DFT results

RuAl₂ (space group I4/mmm), Mg substitutional on Ru, site fraction 1/9 by OFR2 → substitutional energy 2.71 eV
ZrMoGe (100) (space group Pnma), d_slab = 3.5 Å by DFT (r2SCAN) → average nearest-neighbour interatomic distance 2.580 Å, geometric slab thickness excluding atomic radii 2.314 Å, separation of the closest pair of atoms 2.552 Å
MgAu₂AgAl₂ (101̄0) (space group P3̄m1), d_slab = 7.8 Å by N12 → WF 4.21 eV
Ti₃In₃Al₂, film, in (101̄0) orientation,, thickness ≈ 13 Å, indices referred to the ordered cell, Sn substituted for the outermost Al by DFT-PBEsol → N(E) within ~0.2 eV of EF 0.726 states/eV per atom